First-principles data

Cu (Fm$\bar{3}$m, #225), Mn-Ru pair (Mn on Cu's site and Ru on Cu's site), supercell of 108 sites, pair 4.39 Å apart on sites 4.37 Å apart with 2 host neighbours in common, moments aligned parallel by r2SCAN => magnetic moment of Mn 3.93 μB, magnetic moment of Ru 0.19 μB